Computed values

B2 TiCo / r²SCAN / density 6.65 g/cm³ / energy above competing phases -78 meV/atom / cohesive energy 5.11 eV/atom / states at Fermi level 0.58 per eV per atom